Formula & Symmetry & Theory & Remark & Result \\
\hline
Mg-Pd-Sn-Bi compound Mg2Pd4SnBi & R-3m, no. 166 & r2SCAN meta-GGA & - & average Bader volume of Mg 5.8 Å^3; average Bader volume of Pd 21.7 Å^3; average Bader volume of Sn 18.5 Å^3; average Bader volume of Bi 23.7 Å^3 \\
strontium beryllium manganese fluoride (SrBe2MnF8) & C2/m, no. 12 & r²SCAN+U & - & 300 K effective density of valence-band states NV 1.7e+21 cm^-3; valence-band separation Ev1 − Ev2 within the VBM spin channel 0.39 eV; absolute energy difference between the majority- and minority-spin VBMs 2.59 eV \\
gadolinium boride (Gd2B5) & P21/c, no. 14 & r2SCAN meta-GGA & - & number of electrons in occupied 5d states per Gd atom 2.0; gadolinium 5d band centre (filled states only, Fermi level at zero) -3.00 eV; number of electrons in occupied 4f states per Gd atom 7.0; gadolinium 4f band centre (filled states only, Fermi level at zero) -4.91 eV; number of electrons in occupied 2p states per B atom 2.4; boron 2p band centre (filled states only, Fermi level at zero) -4.61 eV \\
sodium copper fluoride (NaCuF2) & R-3m, no. 166 & r2SCAN meta-GGA & - & energy separation ΔE to the next valence band 0.64 eV \\
Cu2AgAu9 & P4/mmm & r2SCAN meta-GGA & - & mean atomic volume 16.6 Å³ per atom \\
cesium iridium fluoride (CsIrF6) & R-3, no. 148 & r2SCAN meta-GGA & - & maximum sphere-projected spin moment 0.92 μB \\
Bi3O4F & C2, no. 5 & r2SCAN meta-GGA & - & formation energy -1.50 eV per atom \\
lithium silver chromium chloride (Li2AgCrCl6) & R3, no. 146 & r²SCAN+U & - & principal component of the electric field gradient at the silver site 0.62 ×10²¹ V/m²; quadrupole asymmetry parameter for silver 0.00; principal component of the electric field gradient at the chromium site -0.026 ×10²¹ V/m²; quadrupole asymmetry parameter for chromium 0.00; absolute value of eQV_zz/h at the chromium nucleus 0.095 MHz; max. NQR freq. (Cr) 0.047 MHz \\
α-zinc diphosphate & C2/c, no. 15 & r2SCAN meta-GGA & - & average Bader volume of Zn 9.5 Å^3; average Bader volume of P 2.7 Å^3; average Bader volume of O 13.9 Å^3 \\
nickel antimonide (Ni8Sb) & I4/mmm, no. 139 & r2SCAN meta-GGA & - & DOS at EF with SOC 1.09 per eV per atom \\
Pd2AsTe & P-6m2, no. 187 & r2SCAN meta-GGA & - & number of electrons in occupied 4d states per Pd atom 9.2; palladium 4d band centre (filled states only, Fermi level at zero) -3.36 eV; number of electrons in occupied 4s states per As atom 1.8; arsenic 4s band centre (filled states only, Fermi level at zero) -11.05 eV; number of electrons in occupied 4p states per As atom 3.4; arsenic 4p band centre (filled states only, Fermi level at zero) -3.67 eV \\
La-Ir-Sn compound LaIrSn2 & Cmcm, no. 63 & r2SCAN meta-GGA & - & optical dielectric constant (real part, 633 nm) 2.2; optical dielectric constant (imaginary part, 633 nm) 16 \\
ilmenite-type MnMgO3 & - & r²SCAN+U & - & effective mass of electrons in the (001) plane 4.4 m₀; effective electron mass in the c direction 4.3 m₀ \\
CaCuN & P4/mmm & r2SCAN meta-GGA & - & average Bader volume of Ca 12.9 Å^3; average Bader volume of Cu 18.4 Å^3; average Bader volume of N 14.5 Å^3 \\
CuSc2B4O10 & P21/c & r²SCAN+U & - & formation energy -2.87 eV per atom \\
silver sulphite (Ag2SO3) & P21/c, no. 14 & r2SCAN meta-GGA & - & average Ag Bader charge 0.64 e; average S Bader charge 2.71 e; average O Bader charge -1.33 e \\
rubidium tin chloride (Rb6SnCl8) & R-3, no. 148 & r²SCAN+rVV10 & - & chlorine 3p band centre (filled states only, valence band top at zero) -1.91 eV \\
dichromium carbide (Cr2C) & Pnnm, no. 58 & r2SCAN meta-GGA & - & number of electrons in occupied 3d states per Cr atom 5.0; chromium 3d band centre (filled states only, Fermi level at zero) -2.69 eV; number of electrons in occupied 2p states per C atom 3.4; carbon 2p band centre (filled states only, Fermi level at zero) -4.90 eV \\
magnesium indium telluride (MgInTe2) & R-3m, no. 166 & r²SCAN+rVV10 & metallic, and in good metals electrons carry most of the heat & bulk/shear modulus ratio 1.76; longitudinal wave velocity 3.87 km s⁻¹; S-wave velocity VS 2.20 km s⁻¹; mean sound velocity vm 2.44 km s⁻¹; Debye temperature θD 240 K; glass limit of κ_lat 0.50 W/mK \\
C19H18FNO & P21, no. 4 & r²SCAN+rVV10 & - & energy separation ΔE to the next valence band 0.00 eV \\
MnZnGe2O6 & C2/c, no. 15 & r²SCAN+U & - & number of electrons in occupied 3d states per Zn atom 9.9; zinc 3d band centre (filled states only, valence band top at zero) -5.63 eV; number of electrons in occupied 3d states per Mn atom 5.2; manganese 3d band centre (filled states only, valence band top at zero) -2.31 eV; number of electrons in occupied 4s states per Ge atom 0.5; germanium 4s band centre (filled states only, valence band top at zero) -8.88 eV \\
zirconium nickel boride (ZrNi4B) & P6/mmm, no. 191 & r2SCAN meta-GGA & - & average Bader volume of Zr 13.4 Å^3; average Bader volume of Ni 12.0 Å^3; average Bader volume of B 7.5 Å^3 \\
Mg-Cu compound Mg3Cu2 & R-3, no. 148 & r2SCAN meta-GGA & - & Im ε_inter at ħω = 3 eV 3.8; Im ε_inter at ħω = 5 eV 2.0 \\
Hf-Zr-Zn-Bi compound Hf3Zr3ZnBi2 & P-62m, no. 189 & r2SCAN meta-GGA & - & average Bader volume of Hf 19.3 Å^3; average Bader volume of Zr 18.9 Å^3; average Bader volume of Zn 21.3 Å^3; average Bader volume of Bi 32.3 Å^3 \\